Calculated properties

Compound  Space group  System  Theory  Remark  Result
InGaZnO4  P2/m  Sn on Ga's site next to a vacancy of Ga, Ga and Zn ordered in rows, charge -1, spin 1/2, about C1 symmetry, nucleus: O with 2 Ga at 1.88 to 2.21 Å and 2 Zn at 1.98 to 1.99 Å, 2.55 Å from the atom with the most spin  r²SCAN on HSE06 geometries  this charge is never the stable one; in a test radical the isotropic part was over 25% off the all-electron value  isotropic ¹⁷O hyperfine coupling a -23.3 MHz; axial ¹⁷O hyperfine coupling b (A∥ = a + 2b) -14.9 MHz
amorphous SiO2 with 4.1 OH per nm²  -  etch step (*O)3SiCl + Cl2(g) → (*O)2SiCl2 + *OCl (Cl2 breaking the Si-O back bond), at the Si that starts bonded to O at 1.61, O at 1.63, O at 1.64 and Cl at 2.01 Å, whose 1.64 Å bond breaks, 1.45 nm² cell  RPBE//r²SCAN+rVV10  not checked against measurements; one patch of a glass that a learned potential made; one site of one small amorphous model; the surface is metastable, as it has a lower form  adsorption energy before reaction (negative if bound) 0.06 eV; reaction energy (from the separated reactants to the product) 0.50 eV; reaction energy (from the separated reactants to the product, at the best site found) 0.04 eV
adsorbate-free Mo(110)  -  Cl atom (bonded to 3 Mo of the surface; one of 4 alike) of reacted MoCl5 (split into ClMo (on Mo) and 4 × Cl (on Mo)), coverage 0.89 × 10¹⁴ cm⁻²  PBEsol ΔSCF on r²SCAN+rVV10 geometries  not checked against measurements; other products may be lower  core-level Cl 2p3/2 binding-energy shift (relative to Cl bonded to H in gaseous HCl, after adding the adsorbate-free surface's work function) -3.20 eV
gaseous IrF3(OH)  -  name: trifluoro(hydroxo)iridium  ωB97X-D3(BJ)  -  zero-point energy 0.563 eV; lowest harmonic wavenumber 141 cm-1; highest harmonic wavenumber 3819 cm-1